rhombohedral BaTiO3 (R3m), interstitial Mo | r2SCAN with HSE06 band edges (remark: a lower state may be missing; an unsure finite-size correction; the guest may have taken a host atom's site; such peaks were too low in GaN) | free-to-bound emission peak (radiative hole capture, initial q = +5) 1.44 eV
GaAlSb2 (P-4m2), C on Al's site, an ordered alloy | r2SCAN+rVV10 with HSE06 band edges (remark: such peaks were too low in GaN; this method missed its lab check on levels) | free-to-bound emission peak (radiative hole capture, initial q = 0) 0.59 eV
Ge4 S3 Se1 (No. 2), $\mathrm{Pd_{Ge}}$ defect, ordered alloy, Wyckoff position 2i with 2 S and 1 Se neighbors at an average distance of 2.48 Å | r2SCAN+rVV10 with HSE06 band edges (remark: a charge may not be stable; such peaks were too low in GaN) | free-to-bound emission peak (radiative hole capture, initial q = -2) 0.57 eV
cubic lanthanum oxide (No. 206), $\mathrm{Pt_{La}}$ defect, Wyckoff position 24d, coordinated by 6 O at an average distance of 2.45 Å | r2SCAN with HSE06 band edges (remark: such peaks were too low in GaN) | free-to-bound emission peak (radiative hole capture, initial q = -3) 1.83 eV